1. Hf3SnO8 [P1], neutral O vacancy, O-rich: DFT-r2SCAN formation energy E$_{f}$ 4.53 eV
2. tetragonal Ag$_{2}$InAlSe$_{4}$ [I-4]: DD-r²SCANH with spin-orbit coupling excess of the smallest direct bandgap over the fundamental bandgap at the DD-r2SCANH level 0.00 eV